First-principles data

## gas-phase conversion of SiH(CH$_3$)$_3$ to CH$_3$Si(CH$_3$)$_2$PH$_2$ via protonolysis by PH$_3$ with release of H$_2$
transition-state theory with Eckart tunneling on PBE0-D3(BJ)//ωB97X-D3(BJ) results
remark: the same calculation in ωB97M-V missed its lab check on rates
base-10 logarithm of the limiting high-pressure rate constant k$_∞$ in cm³ molecule⁻¹ s⁻¹ at 100 °C: -44.2
base-10 logarithm of the limiting high-pressure rate constant k$_∞$ in cm³ molecule⁻¹ s⁻¹ at 200 °C: -37.9
base-10 logarithm of the limiting high-pressure rate constant k$_∞$ in cm³ molecule⁻¹ s⁻¹ at 300 °C: -33.6
base-10 logarithm of the limiting high-pressure rate constant k$_∞$ in cm³ molecule⁻¹ s⁻¹ at 400 °C: -30.5

## amorphous oxide of In and Ga in the atomic ratio 3:1, In atom (bonded to 6 O; 3.20 Å from the defect) at interstitial H (charge +1; as a hydroxyl; nearest metals Ga at 2.2 Å, In at 2.6 Å, In at 3.0 Å, Ga at 3.1 Å and In at 3.2 Å)
HSE06 on r2SCAN geometries results
remark: such values missed their lab check, which had only other elements; a learned potential made the glass
C_Q (e²qQ/h) of ¹¹⁵In: 194 MHz

## amorphous Ga-Zn oxide (Ga:Zn = 1:2), Zn atom (bonded to 4 O; 2.90 Å from the defect) at interstitial H (charge -1; as a hydroxyl; nearest metals Zn at 2.4 Å, Zn at 2.4 Å, Ga at 2.5 Å, Zn at 2.9 Å and Zn at 3.1 Å)
LAK on r2SCAN geometries results
remark: such values missed their lab check; a learned potential made the glass; metals trap two of the electrons, and in HSE06 such forms are almost never as stable as charge +1; includes a lasting rearrangement of the glass; the sign means little, as η is near 1
nuclear quadrupole coupling constant C_Q of ⁶⁷Zn: 19.3 MHz

## bond scission in adsorbed SiHCl$_3$ yielding SiCl$_3$* + H* on the Ni/Si termination of NiSi(010) (Miller indices for b < a < c)
rev-vdW-DF2 results
Si-H bond length in the transition state (breaking bond): 1.89 Å
ν$_{imag}$ of the transition state (magnitude, slab frozen): 40 1/cm
net atomic Bader charges summed over the adsorbate in the transition state: -0.99 e
ZPE difference between transition state and initial state: -0.01 eV